Q: What does r²SCAN molecular dynamics give for one impact of a neutral 75 eV Ar atom on fluorinated (-111) facet of m-HfO$_{2}$ carrying 18.3 F per nm² (incident along the normal, aimed at a point 0.1 Å from the middle of the widest gap between the top atoms, on a line that passes 1.73 Å from F 1.0 Å above the top and 1.85 Å from F 0.3 Å above the top, slab at 0 K, depths below the host's highest atom, negative above it) (remark: one trajectory, not a mean)?
A: The depth of the projectile (at 25.5 fs) is -0.89 Å, the depth of the projectile (at 36.9 fs) is -1.76 Å, the depth of the projectile (at 44.3 fs) is -2.39 Å, the depth of the projectile (at 51.9 fs) is -3.04 Å and the depth of the projectile (at 65.8 fs) is -4.23 Å.

Q: What does r²SCAN molecular dynamics give for one impact of a neutral 25 eV Ar atom on bare (100)-oriented MgO surface (incident along the normal, aimed at a point 0.1 Å from the middle of the widest gap between the top atoms, on a line that passes 1.40 Å from O at the top and 1.45 Å from Mg at the top, slab at 0 K, depths below the host's highest atom, negative above it) (remark: one trajectory, not a mean)?
A: The depth of the projectile (at 1.2 fs) is -3.77 Å, the depth of the projectile (at 7.1 fs) is -3.12 Å, the depth of the projectile (at 13 fs) is -2.47 Å, the depth of the projectile (at 19 fs) is -1.82 Å, the depth of the projectile (at 25.5 fs) is -1.18 Å and the depth of the projectile (at 28.6 fs) is -0.93 Å.

Task: estimate the r²SCAN molecular dynamics result for one impact of a neutral 25 eV Kr atom on amorphous SiO2 with 4.1 Si-CH3 per nm² (incident along the normal, on a line that passes 0.98 Å from H 1.2 Å above the top and 1.54 Å from H 1.4 Å above the top, slab at 0 K, depths below the host's highest atom, negative above it) (remark: one trajectory, not a mean; a learned potential made the glass).
Answer: depth of the projectile (at 1.3 fs) -4.13 Å, depth of the projectile (at 10.3 fs) -3.44 Å, depth of the projectile (at 19.3 fs) -2.77 Å, depth of the projectile (at 28.3 fs) -2.15 Å, depth of the projectile (at 35.8 fs) -1.67 Å and depth of the projectile (at 38.8 fs) -1.50 Å

Task: estimate the r²SCAN molecular dynamics result for one impact of a neutral 25 eV F atom on monolayer of MoS2 (incident along the normal, aimed at a point 0.1 Å from the highest Mo atom, on a line that passes 1.77 Å from S at the top and 1.80 Å from S at the top, slab at 0 K, depths below the host's highest atom, negative above it) (remark: one trajectory, not a mean).
Answer: depth of the projectile (at 25.1 fs) 0.28 Å, depth of the projectile (at 32.8 fs) -0.34 Å, depth of the projectile (at 39.5 fs) -0.95 Å, depth of the projectile (at 46.4 fs) -1.56 Å, depth of the projectile (at 60.6 fs) -2.77 Å and depth of the projectile (at 68 fs) -3.37 Å

Q: What does r²SCAN molecular dynamics give for one impact of a neutral 50 eV Ar atom on F-modified Si(100) (13.5 F nm⁻² added to the bare p(2×2) buckled-dimer reconstruction) (incident along the normal, on a line that passes 1.99 Å from F 0.9 Å above the top and 1.23 Å from F 0.2 Å below the top, slab at 0 K, depths below the host's highest atom, negative above it) (remark: one trajectory, not a mean)?
A: The depth of the projectile (at 22.5 fs) is -0.31 Å, the depth of the projectile (at 27.5 fs) is 0.31 Å, the depth of the projectile (at 83.5 fs) is 2.92 Å, the depth of the projectile (at 226.3 fs) is 2.00 Å, the depth of the projectile (at 445.3 fs) is 1.04 Å and the depth of the projectile (at 697.3 fs) is 0.51 Å.